[GGA-PBEsol] LiOsP2O6 (No. 160): volume = 13.3 Å^3/atom
[PBEsol+D3] C7H9NO2S (No. 1), at 2 GPa (remark: doubtful): directional harmonic mean hole mass ⟨1/m_h*⟩⁻¹ = 2.721 m_e
[LDA+U] Cs2FeBrF6 (No. 139), +1.2% uniaxial strain along [110]: maximum atom-resolved spin moment = 4.152 μB, strain energy E_s = 0.485 meV per atom, uniaxial stress (tension positive) = 0.724 GPa
[PET-MAD-S 1.6 (machine-learned potential)] Pb2CdBeSe4 (lead cadmium beryllium selenide) (No. 156): formation energy from the elements = -0.54 eV per atom
[r2SCAN+D3(BJ)] C10H14O4Pt (No. 2), -1.6% biaxial strain in the (001) plane (remark: doubtful): directional harmonic mean hole mass ⟨1/m_h*⟩⁻¹ = 2.015 m_e
[PET-OMat-S (machine-learned potential)] Hf2NbTe6 (P-31c) (remark: doubtful: it includes the strain energy of another functional's geometry): formation energy from the elements = -0.67 eV per atom
[HSE] PbV2O6 (P-31m) (remark: doubtful): effective mass of electrons = 1.72 m_e
[HSE06+BSE] RbAlSe2O8 (No. 164), at 8 GPa: binding energy of the first direct exciton = 1.796 eV, optical reflectance for 589 nm light = 6.914 %, refractive index at 589 nm = 1.714
[HISS] RbKMoCl4Br2 (No. 5), -2.4% uniaxial strain along [001]: maximum atom-resolved spin moment = 1.566 μB
[GGA-PBEsol] CrPt2In (P4/mmm), +2.4% biaxial strain in the (001) plane, other dimensions held: magnetic moment = 0.00 μB per atom
[HSE] Ba2CoPtN (barium cobalt platinum nitride) (No. 123), at 4 GPa: volume = 22.0 Å^3/atom
[r2SCAN+SOC] Mn2SnGe (I4mm), +2% biaxial strain in the (001) plane: volume = 15.3 Å^3/atom
[DFT-LDA] lutetium monotelluride (LuTe) (No. 187), on the lattice of HfTe: density of states within about 0.2 eV of the Fermi energy = 0.902 states/eV per atom, Fermi velocity averaged over the Fermi surface = 3.963 10⁵ m/s
[PET-OMat-S (machine-learned potential)] SrCu2SiTe4 (No. 23): wavenumber of the lowest-lying optical phonon at the Brillouin zone centre (negative if imaginary) = -43.30 1/cm
[r²SCAN] barium metaniobate (BaNb2O6) (No. 51), +1.6% biaxial strain in the (010) plane: largest Ba–ligand distance in the first coordination shell = 2.949 Å, (010) out-of-plane strain = -0.349 %
[HSE] NbGaF3 (niobium gallium fluoride) (No. 221) (remark: doubtful: a missing or small moment may come from starting with too little spin, or none): density of states within about 0.4 eV of the Fermi energy = 0.953 states/eV per atom